Computed values

Compound; Space group; Functional; Result
CaGa4; C2/m; DFT-r2SCAN; "Ca 3d projected DOS at the Fermi level (states/eV per Ca atom) 0.12; Ga 4s projected DOS at the Fermi level (states/eV per Ga atom) 0.035; Ga 4p projected DOS at the Fermi level (states/eV per Ga atom) 0.12"
Cd2OS; P3m1, #156; DFT-r2SCAN; "Cd 4d projected DOS at the Fermi level (states/eV per Cd atom) 0.002; O 2p projected DOS at the Fermi level (states/eV per O atom) 0.002; S 3p projected DOS at the Fermi level (states/eV per S atom) 0.036"
Rh3SrSi7; R-3c, #167; DFT-r2SCAN; "Sr 4d projected DOS at the Fermi level (states/eV per Sr atom) 0.25; Rh 4d projected DOS at the Fermi level (states/eV per Rh atom) 0.19; Si 3p projected DOS at the Fermi level (states/eV per Si atom) 0.21"
CrGaBiO5; C2/c, #15; r2SCAN+U; "Bi 6s projected DOS at the Fermi level (states/eV per Bi atom) 0.064; Bi 6p projected DOS at the Fermi level (states/eV per Bi atom) 0.020; Ga 4s projected DOS at the Fermi level (states/eV per Ga atom) 0.003; Ga 4p projected DOS at the Fermi level (states/eV per Ga atom) 0.012; Cr 3d projected DOS at the Fermi level (states/eV per Cr atom) 0.53; O 2p projected DOS at the Fermi level (states/eV per O atom) 0.14"
Pd8LaBaB2; P6/mmm, #191; DFT-r2SCAN; "Ba 5d projected DOS at the Fermi level (states/eV per Ba atom) 0.30; La 5d projected DOS at the Fermi level (states/eV per La atom) 0.30; La 4f projected DOS at the Fermi level (states/eV per La atom) 0.036; Pd 4d projected DOS at the Fermi level (states/eV per Pd atom) 0.17; B 2p projected DOS at the Fermi level (states/eV per B atom) 0.32"
ZnPd6; R-3m, #166; DFT-r2SCAN; "Pd 4d projected DOS at the Fermi level (states/eV per Pd atom) 1.24; Zn 3d projected DOS at the Fermi level (states/eV per Zn atom) 0.019"
Cs3Pb2NpSe6; C2/m; r2SCAN+rVV10; "Pb 6s projected DOS at the Fermi level (states/eV per Pb atom) 0.20; Pb 6p projected DOS at the Fermi level (states/eV per Pb atom) 0.023; Np 6d projected DOS at the Fermi level (states/eV per Np atom) 0.069; Np 5f projected DOS at the Fermi level (states/eV per Np atom) 0.85; Se 4p projected DOS at the Fermi level (states/eV per Se atom) 0.35"
IrRu3Sc2; P63/mmc, #194; DFT-r2SCAN; "Sc 3d projected DOS at the Fermi level (states/eV per Sc atom) 0.38; Ru 4d projected DOS at the Fermi level (states/eV per Ru atom) 1.05; Ir 5d projected DOS at the Fermi level (states/eV per Ir atom) 0.56"